According to PBE, rhombohedral ordered RuGe0.75Si0.25 [R3, no. 146] has a mean atomic volume of 14.3 Å^3/atom.